Q: What does DFT (r2SCAN) give for orthorhombic Ag2MgGeTe4 (Pmn2_1, no. 31)?
A: The shear elastic modulus is 14 GPa and the Young's modulus is 37 GPa.

Q: What does DFT (r2SCAN) give for cubic LiTi3Pd2O (Fd-3m, no. 227) (remark: the magnetic order is undecided)?
A: The site magnetic moment (max.) is 0.09 μ_B, the volume magnetization μ_0M is 0.07 T, the magnitude of the spin polarization at the Fermi level is 8 % and the ferromagnetic stabilization energy relative to the lowest competing magnetic order is 0.0 meV per magnetic atom.

Task: estimate the DFT (r2SCAN) result for hexagonal Sc7B8O3 (P-6m2, no. 187).
Answer: magnetic moment per atom 0.00 μ_B/atom

Task: estimate the DFT (PBEsol) result for a (001) slab of tetragonal Ru2Be3Ge (P4/mmm, no. 123).
Answer: work function Φ 4.90 eV

Task: estimate the r2SCAN+rVV10 result for orthorhombic LiGeNbO5 (Pnma, no. 62).
Answer: shear elastic modulus 52 GPa and Young's modulus 134 GPa

Task: estimate the DFT (r2SCAN) result for monoclinic BaNdMgTaO6 (P2_1, no. 4) (temperature: 600).
Answer: κ_L along c at 600 K (r2SCAN-BTE) 1.98 W m-1 K-1

Q: What does DFT (r2SCAN) give for triclinic Ca2Zr7O16 (P1, no. 1)?
A: The magnetic moment per atom is 0.00 μ_B/atom.

Q: What does DFT (r2SCAN) give for MgIr2O4 (Fd-3m)?
A: The shear elastic modulus is 46 GPa and the Young's modulus is 128 GPa.